Computed values

B3LYP-D4/C-PCM predicts that the first activated complex formed when an aqueous HF₂⁻ ion breaks the indium–oxygen bond of the In₂O₃ model compound In(OH)F(H₂O)-OIn(OH)₂(H₂O) (3 further explicit waters, etchant at 1 mol/L, a path on which the metal first binds the new group; at this point: In-F forms) has a In-O distance (bond to the leaving group) of 2.152 Å, a magnitude of the imaginary frequency of 107 cm-1, a In-F distance (forming bond) of 2.826 Å and an angle between the forming bond and the bond to the leaving group of 96 degrees.
LAK on r2SCAN geometries predicts that an In atom (bonded to 6 O; 3.91 Å from the defect) at an O vacancy with one H 3.1 Å away (charge -1; as H on metal; the missing O was bonded to 4 In; the metals nearest to the vacant site are In at 1.7 Å, In at 1.9 Å, In at 2.2 Å, In at 3.1 Å and In at 3.7 Å) in amorphous In-Ga-Zn-O (In:Ga:Zn = 10:1:1) (remark: such values missed their lab check, which had only other elements; a learned potential made the glass; it may ionize in a larger cell; metals trap two of the electrons, and in HSE06 such forms are almost never as stable as charge +1) has a quadrupole coupling C_Q of ¹¹⁵In of 172 MHz.
r²SCAN gives an O atom (bonded to 2 In and 1 Ga at 1.84 to 2.21 Å) in amorphous oxide of In and Ga in the atomic ratio 3:1 (quenched sample no. 5, free of defects) (remark: such values missed their lab check; a learned potential made the glass) a quadrupole coupling C_Q of ¹⁷O of 4.11 MHz and a field-gradient asymmetry η of 0.51.
LAK on r2SCAN geometries predicts that a Ga atom (bonded to 5 O; 3.45 Å from the defect) at interstitial H (charge +1; as a hydroxyl; nearest metals Zn at 2.5 Å, Zn at 2.5 Å, Ga at 2.5 Å, In at 2.7 Å and In at 3.2 Å) in amorphous In-Ga-Zn-O (In:Ga:Zn = 2:1:2) (remark: such values missed their lab check; a learned potential made the glass; the sign means little, as η is near 1) has a quadrupole coupling C_Q of ⁷¹Ga of -8.8 MHz.
r2SCAN+rVV10 gives a surface O atom (bonded to H and 2 Hf; 0.3 Å below the adsorbate-free surface's top heavy atom) beside the adsorbed product of the step O-Hf(OtBu)3* + H2O → O-Hf(OH)(OtBu)2* + tBuOH (earlier: Hf(OtBu)4 binds at O-H and loses OtBu as tBuOH) on hydroxylated m-HfO₂(1̄11) with terminal and bridging OH coverages of 2.3 and 2.3 nm⁻² (surface coverage 0.76 nm⁻²) (remark: the product may have lower forms) a bond length O-H of 0.96 Å, a shortest bond length O-Hf of 2.20 Å and a longest bond length O-Hf of 2.31 Å.
RPBE gives an Al cluster with 4 atoms on θ-TaN(0001), the next N sites being fully occupied by NH (unreacted adsorbed state) (remark: the same calculation in r2SCAN+rVV10 missed its lab check; rests on an intact structure that is metastable against reacting with the surface; an idealized termination) an energy of the heaped or upright form less the flat-lying form of -1.15 eV.
r²SCAN predicts that ZnTe (F-43m) with 6.25% of the Te atoms replaced by I (1.1×10²¹ cm⁻³) (neutral dopants in a periodic supercell, undoped r2SCAN+rVV10 lattice parameters) (remark: the same calculation in HSE06 missed its lab check) has a change from spin-orbit coupling in the optical effective mass (undoped host with as many electrons in rigid bands) of 1 %.
ωB97M-V/C-PCM//B3LYP-D4 predicts that OH⁻ attack on a SiF₃-OSiH₃ cluster representing SiO₂ with Si–O bond rupture in aqueous medium (4 additional explicit water molecules, 1 M etchant, associative mechanism) (remark: this method missed its lab check) has a Gibbs energy of the fifth transition state relative to the separated reactants (Si-O breaks, 25 °C) of -31.4 kJ/mol and a Gibbs energy of the product complex relative to the separated reactants (25 °C) of -69.9 kJ/mol.
RPBE//rev-vdW-DF2 gives the elementary step Mo((CH₃)₃CN)2(N(CH₃)₂)2(ads) → Mo((CH₃)₃CN)2(CH₃NCH₂)(N(CH₃)₂)(ads) + H(ads) on CH₃-precovered Mo(110) (5.7 CH₃ nm⁻²) (periodic surface cell of 1.75 square nanometres) (remark: getting through the layer probably has a higher barrier; the reactant is unbound in this method, so this means little) an activation barrier from the adsorbed reactant of 4.87 eV.
HSE06 on r2SCAN geometries predicts that a Zn atom (bonded to 2 O and 1 H; to 3 O without the defect; 1.51 Å from the defect) at an O vacancy with one H 2.1 Å away (charge -1; as H on metal; the missing O was bonded to 1 In, 1 Ga and 1 Zn; the metals nearest to the vacant site are Zn at 1.5 Å, Ga at 1.6 Å, In at 2.4 Å, Ga at 3.1 Å and Zn at 3.3 Å) in amorphous In-Ga-Zn-O (In:Ga:Zn = 1:3:2) (remark: such values missed their lab check; a learned potential made the glass; the structure isn't a minimum in HSE06; metals trap two of the electrons, and in HSE06 such forms are almost never as stable as charge +1; the sign means little, as η is near 1) has a quadrupole coupling C_Q of ⁶⁷Zn of -17.4 MHz.
DD-r2SCAN predicts that Tc at the Al position in AlN (aluminum nitride) (N↑ − N↓ equivalent to 2 μB at q = +2 and 1 μB at q = +1) has a mass-weighted displacement ΔQ between the charge states (+2/+1) of 1.55 amu^½ Å and a largest displacement of an atom between the charge states (+2/+1) of 0.13 Å.
HSE06 predicts that an interface-adjacent O vacancy for o-Hf₀.₅Zr₀.₅O₂(100) on a-Al₂O₃ (1.3 Å into the amorphous Al2O3 from interface 1, total charge +1, reaction: H in the O vacancy → the vacancy + H on a nearby anion) (remark: one path at one site in one model; not checked against measurements) has a forward barrier of 2.28 eV, a reverse barrier of 0.09 eV and a reaction energy (final less initial state) of 2.18 eV.
r2SCAN+rVV10 gives one H2O molecule in non-crystalline Na₂Si₂O₅ (at one cell's bottleneck, in a ring of 4 Na, 2 Si and 6 O atoms, centred 1.45 Å from the nearest atom of the undisturbed glass, closest contact H to O 1.53 Å, at the transition state) (remark: a learned potential made the glass; bonds of the glass change; for the intact gas, which may also react with the glass; a lower path may be missing) a harmonic wavenumber of the guest with the glass held still (7th highest mode) of 320 cm-1 and a harmonic wavenumber of the guest with the glass held still (8th highest mode) of 220 cm-1.
r²SCAN predicts that interstitial Al in MgZn3Se4 (space group P-43m) (an ordered alloy) (remark: the guest may have taken a host atom's site) has a distance from the Al atom to its nearest neighbour, Zn (charge +1) of 2.42 Å.
r2SCAN+rVV10 with HSE06 band edges gives Pd at the Sb position in BiSbTe₃ (space group P2/m, No. 10) (alloy with ordered site occupancies) (remark: an unsure finite-size correction; spin-orbit coupling matters here, and is left out; less sure for a partly filled d or f shell; may be too deep; only probably shallow; this method missed its lab check) a transition level above valence band (0/-1) of 0.03 eV and a transition level below conduction band (0/-1) of 0.58 eV.
r²SCAN gives an extra V atom in amorphous Ni50Zr50 (relaxed from the largest voids, mean over sites) (remark: not checked against measurements; a learned potential made the glass) a solution energy (against bulk V) of 0.45 eV and a solution energy at the easiest hop's saddle (against bulk V) of 1.45 eV.